We ran LAK ΔSCF on r2SCAN geometries on an In atom (with a share of the trapped electrons; neighbours O at 2.07, 2.15, 2.25 and 2.50 Å; nearest metal In at 2.86 Å; 2.55 Å from the defect) at interstitial H (charge -1; as a hydroxyl; nearest metals Zn at 2.5 Å, Zn at 2.5 Å, In at 2.6 Å, Ga at 2.7 Å and Ga at 2.9 Å) in amorphous InGaZnO4 of low density (5.53 g/cm³) (remark: not checked against measurements; a learned potential made the glass; metals trap two of the electrons, and in HSE06 such forms are almost never as stable as charge +1; without the cell's charged background, about 0.2 eV higher per unit of positive charge) and found that its E_B(In 3d) − ⟨E_B(In 3d, defect-free film)⟩ is -0.03 eV.
When an In atom (with a share of the trapped electrons; neighbours O at 2.07, 2.21, 2.31 and 2.37 Å; nearest metal In at 2.75 Å; 5.71 Å from the defect) at interstitial H (charge -1; as a hydroxyl; nearest metals In at 2.6 Å, In at 2.7 Å, In at 3.0 Å, Zn at 3.0 Å and In at 3.2 Å) in amorphous InGaZnO_x (In/Ga/Zn molar ratio 4/2/3) is calculated with LAK ΔSCF on r2SCAN geometries (remark: not checked against measurements; a learned potential made the glass; metals trap two of the electrons, and in HSE06 such forms are almost never as stable as charge +1; without the cell's charged background, about 0.2 eV higher per unit of positive charge), the E_B(In 3d) − ⟨E_B(In 3d, defect-free film)⟩ is -0.23 eV.